First-principles data

B2GP-PLYP-D3(BJ)//ωB97X-D3(BJ) run on gas-phase dissociative electron attachment e⁻ + GaMe2(NHMe) → GaMe(NHMe) + CH3⁻ (remark: not checked against measurements) finished: E_th (thermochemical, 0 K) = 3.27 eV
ωB97M-V//ωB97X-D3(BJ) run on appearance of H⁺ from gaseous RuH(CO)3 under electron impact (co-products: Ru(CO)3 + 2 e⁻) (remark: not checked against measurements) finished: E_th (thermochemical, 0 K) = 16.23 eV
CCSD(T)//ωB97X-D3(BJ) run on F-loss channel forming AlI2⁻ in DEA to gaseous AlFI2 (remark: not checked against measurements) finished: E_th (thermochemical, 0 K) = 3.86 eV
CCSD(T)//ωB97X-D3(BJ) run on the gas-phase dissociative electron attachment e⁻ + B(vinyl)Cl2 → BCl2 + C2H3⁻ (remark: not checked against measurements) finished: E_th (thermochemical, 0 K) = 4.30 eV
ωB97M-V//ωB97X-D3(BJ) run on the gas-phase ion-pair formation e⁻ + ZnMe(NMe2) → Zn(NMe2)⁺ + CH3⁻ + e⁻ (remark: not checked against measurements) finished: E_th (thermochemical, 0 K) = 10.49 eV
B2GP-PLYP-D3(BJ)//ωB97X-D3(BJ) run on dissociative ionization of gaseous SeO2Br2 by electron impact to give rearranged SeO2Br⁺, neutral Br and 2 outgoing electrons (remark: not checked against measurements) finished: E_th (thermochemical, 0 K) = 10.40 eV
CCSD(T)//ωB97X-D3(BJ) run on gas-phase dissociative ionization e⁻ + MoCl(NCMe) → MoCl⁺ + MeCN + 2 e⁻, NCMe: acetonitrile (remark: not checked against measurements; a ground state's spin is unsure) finished: E_th (thermochemical, 0 K) = 9.56 eV
CCSD(T)//ωB97X-D3(BJ) run on gas-phase dissociative electron attachment e⁻ + AlCl(NHMe) → Al(NHMe) + Cl⁻ (remark: not checked against measurements) finished: E_th (thermochemical, 0 K) = -0.22 eV
B2GP-PLYP-D3(BJ)//ωB97X-D3(BJ) run on gas-phase electron-impact dissociative ionization e + WOS2 → WOS⁺ + S + 2e (remark: not checked against measurements; spin-contaminated) finished: E_th (thermochemical, 0 K) = 13.25 eV
B2GP-PLYP-D3(BJ)//ωB97X-D3(BJ) run on gas-phase dissociative ionization e⁻ + Ir(OMe)2 → Ir(OMe)⁺ + OCH3 + 2 e⁻ (remark: not checked against measurements; a ground state's spin is unsure) finished: E_th (thermochemical, 0 K) = 11.97 eV
ωB97M-V//ωB97X-D3(BJ) run on the gas-phase dissociative ionization e⁻ + RhCp(CO) → RhCp + CO⁺ + 2 e⁻ (remark: not checked against measurements; a ground state's spin is unsure) finished: E_th (thermochemical, 0 K) = 15.91 eV
r2SCAN-D4//ωB97X-D3(BJ) run on the gas-phase dissociative electron attachment e⁻ + In(OAc)2 → In(OAc)⁻ + OAc (remark: not checked against measurements) finished: E_th (thermochemical, 0 K) = 1.69 eV
ωB97M-V//ωB97X-D3(BJ) run on gas-phase reaction e + NiCl2(C2H4) → C2H4⁺ + NiCl2 + 2e (remark: not checked against measurements) finished: E_th (thermochemical, 0 K) = 10.83 eV
CCSD(T)//ωB97X-D3(BJ) run on the gas-phase dissociative ionization e⁻ + AlCl(AsH3) → AlCl + AsH3⁺ + 2 e⁻ (remark: not checked against measurements) finished: E_th (thermochemical, 0 K) = 9.73 eV
PBE0-D3(BJ)//ωB97X-D3(BJ) run on gas-phase dissociative electron attachment e⁻ + Se(NEtMe)(OH) → Se(NEtMe)⁻ + OH (remark: not checked against measurements) finished: E_th (thermochemical, 0 K) = 1.13 eV
CCSD(T)//ωB97X-D3(BJ) run on gas-phase dissociative electron attachment e⁻ + InEt3 → InEt2 + C2H5⁻ (remark: not checked against measurements) finished: E_th (thermochemical, 0 K) = 2.70 eV
r2SCAN-D4//ωB97X-D3(BJ) run on gas-phase dissociative electron attachment e⁻ + GaH(OMe)2 → GaH(OMe)⁻ + OCH3 (remark: not checked against measurements) finished: E_th (thermochemical, 0 K) = 2.19 eV
ωB97M-V//ωB97X-D3(BJ) run on gas-phase dissociative ionization e⁻ + MoMeCl4 → MoMeCl3⁺ + Cl + 2 e⁻ (remark: not checked against measurements) finished: E_th (thermochemical, 0 K) = 10.53 eV
CCSD(T)//ωB97X-D3(BJ) run on gas-phase ion-pair formation e⁻ + Ir(CNMe) → Ir⁺ + CNMe⁻ (as loosely held pieces) + e⁻, CNMe: methyl isocyanide (remark: not checked against measurements; some of this molecule's thresholds have a large triples correction; a ground state's spin is unsure) finished: E_th (thermochemical, 0 K) = 11.59 eV
PBE0-D3(BJ)//ωB97X-D3(BJ) run on gas-phase ion-pair formation e⁻ + MoMeCl2 → MoCl2⁻ + CH3⁺ + e⁻ (remark: not checked against measurements) finished: E_th (thermochemical, 0 K) = 10.07 eV
CCSD(T)//ωB97X-D3(BJ) run on H-loss channel forming CoCl⁻ in DEA to gaseous CoHCl (remark: not checked against measurements) finished: E_th (thermochemical, 0 K) = 1.28 eV
B2GP-PLYP-D3(BJ)//ωB97X-D3(BJ) run on the gas-phase dissociative electron attachment e⁻ + TaOBr → TaO + Br⁻ (remark: not checked against measurements; a ground state's spin is unsure) finished: E_th (thermochemical, 0 K) = 0.48 eV
PBE0-D3(BJ)//ωB97X-D3(BJ) run on formation of the IrF2⁺/OH⁻ ion pair in electron collisions with free IrF2(OH) molecules (remark: not checked against measurements) finished: E_th (thermochemical, 0 K) = 11.47 eV
CCSD(T)//ωB97X-D3(BJ) run on dipolar dissociation (DD) channel e⁻ + TaO2F → F⁻ + [TaO2]⁺ + e⁻ (gas phase) (remark: not checked against measurements) finished: E_th (thermochemical, 0 K) = 11.16 eV
r2SCAN-D4//ωB97X-D3(BJ) run on gas-phase dissociative electron attachment e⁻ + SiMe2I2 → SiMe2I + I⁻ (remark: not checked against measurements) finished: E_th (thermochemical, 0 K) = 0.17 eV
r2SCAN-D4//ωB97X-D3(BJ) run on the gas-phase dissociative electron attachment e⁻ + AlMe3(NMe3) → AlMe2(NMe3) + CH3⁻ (remark: not checked against measurements) finished: E_th (thermochemical, 0 K) = 3.52 eV
B2GP-PLYP-D3(BJ)//ωB97X-D3(BJ) run on gas-phase dissociative electron attachment e⁻ + Ru(allyl)Br(CO)2 → Ru(allyl)Br(CO)⁻ + CO (remark: not checked against measurements) finished: E_th (thermochemical, 0 K) = -0.47 eV
PBE0-D3(BJ)//ωB97X-D3(BJ) run on the gas-phase dissociative ionization e⁻ + SiF2BrI → SiF2Br + I⁺ + 2 e⁻ (remark: not checked against measurements) finished: E_th (thermochemical, 0 K) = 13.56 eV
B2GP-PLYP-D3(BJ)//ωB97X-D3(BJ) run on EI fragmentation IrBr + e⁻ → Br⁺ + Ir + 2e⁻ in the gas phase (remark: not checked against measurements; includes a large, rough spin-orbit shift) finished: E_th (thermochemical, 0 K) = 14.69 eV
PBE0-D3(BJ)//ωB97X-D3(BJ) run on gas-phase dissociative electron attachment e⁻ + AlHPh → AlH⁻ + Ph (remark: not checked against measurements) finished: E_th (thermochemical, 0 K) = 2.16 eV
B2GP-PLYP-D3(BJ)//ωB97X-D3(BJ) run on the gas-phase dissociative electron attachment e⁻ + TeCl(SMe) → Te(SMe) + Cl⁻ (remark: not checked against measurements) finished: E_th (thermochemical, 0 K) = -0.97 eV
CCSD(T)//ωB97X-D3(BJ) run on OH⁻ + TeO fragmentation channel in DEA to gaseous TeO(OH) (remark: not checked against measurements) finished: E_th (thermochemical, 0 K) = 1.00 eV